Simulation summary

Calculations on ScBiOS$_2$ (P4/nmm) with DFT-PBEsol yield a formation energy per atom of -1.45 eV/atom.
Calculations on KRbAs$_6$ (I422) with DFT-PBEsol yield a formation energy per atom of 0.25 eV/atom.
Calculations on AgCu$_2$ (I4/mmm) with vdW-DF2 (remark: doubtful: it includes the strain energy of another functional's geometry) yield a formation energy per atom of 0.17 eV/atom.
Calculations on Ni3GeS4 (Pmm2) with N12 yield a formation energy per atom of -0.26 eV/atom.
With DFT-PBEsol, we obtain for ScYN$_2$ (C2/m) a formation energy per atom of -1.92 eV/atom.
Calculations on ZnRh$_3$Ca$_2$ (R$\bar{3}$m) with DFT-PBEsol yield a formation energy per atom of -0.43 eV/atom.
Calculations on Cu5BiO5 (C2/m) with DFT-PBEsol yield a formation energy per atom of -0.43 eV/atom.
With DFT-PBEsol, we obtain for LuLaO$_3$ (R$\bar{3}$c) a formation energy per atom of -3.53 eV/atom.
Calculations on Al$_2$Co (Fm$\bar{3}$m) with RPA@r²SCAN (remark: doubtful: it includes the strain energy of another functional's geometry) yield a formation energy per atom of -0.21 eV/atom.
With DFT-r2SCAN, we obtain for WTaZr (Imma) a formation energy per atom of -0.07 eV/atom.
With DFT-PBEsol, we obtain for Pb$_2$ScPO$_6$ (P4/mmm) a formation energy per atom of -1.90 eV/atom.
Calculations on GaIn$_3$S$_4$Te$_2$ (Cm) with PET-OMAD-S (machine-learned potential) yield a formation energy per atom of -0.42 eV/atom.
Calculations on Ti$_2$BiScBa$_2$O$_9$ (Cmmm) with DFT-PBEsol yield a formation energy per atom of -2.92 eV/atom.
With r²SCAN+rVV10, we obtain for Bi$_2$PdF$_{12}$ (P$\bar{1}$) (remark: doubtful: two programs disagree under rev-vdW-DF2) a formation energy per atom of -1.92 eV/atom.
With DFT-r2SCAN, we obtain for RbIBr$_6$ (P$\bar{1}$) a formation energy per atom of -0.74 eV/atom.
With DFT-HSE06, we obtain for BiCu$_2$Ca$_2$Sb (P$\bar{4}$m2) a formation energy per atom of -0.66 eV/atom.
With SevenNet-0+D3(BJ) (machine-learned potential), we obtain for LaFCl$_2$ (R3m) a formation energy per atom of -3.13 eV/atom.
With HSE06+D3(BJ), we obtain for C$_6$H$_4$BCl$_3$N$_2$S (C2/m) a formation energy per atom of -0.26 eV/atom.
Calculations on Pb$_2$TiLiO$_6$ (I4/m) with RPA@r²SCAN yield a formation energy per atom of -1.61 eV/atom.
Calculations on Cu$_4$Zr$_6$TiY (I4mm) with DFT (LDA) (remark: doubtful: it includes the strain energy of another functional's geometry) yield a formation energy per atom of -0.06 eV/atom.
With DFT-PBEsol, we obtain for CrNbHfN$_3$ (C2/m) (remark: not the ground state) a formation energy per atom of -1.18 eV/atom.
Calculations on Pd2SiGe2 (R3m) with PET-OMat-S (machine-learned potential) yield a formation energy per atom of 0.12 eV/atom.
Calculations on CuIrTi$_2$Zr$_2$ (P4/mmm) with AM05 (remark: doubtful: it includes the strain energy of another functional's geometry) yield a formation energy per atom of -0.38 eV/atom.
With SevenNet-l3i5 (machine-learned potential), we obtain for Bi$_4$TiZr$_3$ (P3m1) a formation energy per atom of -0.26 eV/atom.